First-principles data

When C3H7NO2Se (#19) is calculated with HSE06+D3(BJ), the m_e* is 1.74 m₀.

We ran optB88-vdW on AsBiNa2Zn2 (#115) and found that its average volume per atom is 23.9 Å³ per atom.

When BaMgO8SSe (#146) is calculated with CHGNet 0.3.0 (machine-learned potential), the average volume per atom is 14.0 Å³ per atom.

We ran PET-OMAD-S (machine-learned potential) on Hg3PbSe2Sn4Te6 (#6) (remark: without LO-TO splitting) and found that its highest Γ-point phonon frequency is 137 cm-1.

We ran rVV10 on C26H34N4 (#2) (at a pressure of 3 GPa) (remark: doubtful: the cell isn't fully relaxed) and found that its m_e* is 1.61 m₀.

We ran SevenNet-l3i5 (machine-learned potential) on NSiY3 (#221) and found that its speed of sound (longitudinal, polycrystalline) is 5.105 km s⁻¹, its polycrystalline shear wave velocity is 2.901 km s⁻¹ and its Debye temperature Θ_D from the average sound velocity is 347.2 K.

When VSe (P63/mmc) (-2% biaxial strain in the (0001) plane) is calculated with DFT (r2SCAN) (remark: not the ground state), the a is 3.713 Å, the lattice parameter c is 6.299 Å, the mass per unit volume is 5.736 g cm⁻³, the average nearest-neighbor distance is 2.660 Å, the distance from vanadium to the closest atom in its first coordination shell is 2.660 Å and the longest center-to-vertex distance in the V coordination polyhedron is 3.150 Å. In the lab, unstrained VSe (NiAs type, P63/mmc) shows a = 3.58, c = 5.977 Å.

We ran DFT-PBEsol on HfZn3Zr2 (#139) and found that its average volume per atom is 17.6 Å³ per atom.

We ran r2SCAN+D3(BJ) on Pt3Se4Te2 (#8) and found that its calculated bandgap is 0.00 eV.

When Zr3NbAl2C2 (P3m1) (-1% biaxial strain in the (0001) plane) is calculated with DFT (r2SCAN), the strain perpendicular to the (0001) plane is 0.719 %.

When B6NP5 (Pmm2) is calculated with GFN1-xTB (tight binding), the average volume per atom is 10.9 Å³ per atom.

When Mg6Pb2SSe4Te3 (#42) is calculated with DFT (r2SCAN), the m_e* is 0.39 m₀.